Computed values

rev-vdW-DF2 run on CCHCHCHC(ads) on TaSi2(10-12) with Si termination finished: shortest bond from adsorbate C to surface Si = 1.84 Å, shortest bond from adsorbate C to surface Ta = 2.19 Å, longest C-C bond length within the adsorbate = 1.52 Å, C-H bond length within the adsorbate = 1.10 Å
HSE06 run on wurtzite Al0.75Sc0.25N containing 16.7 at.% gadolinium relative to total cations, unstressed, disorder represented by a single Al28Sc12Gd8N48 quasirandom cell (remark: the same calculation in r2SCAN+rVV10 missed its lab check) finished: optical permittivity perpendicular to c = 5.06, optical permittivity along c = 5.23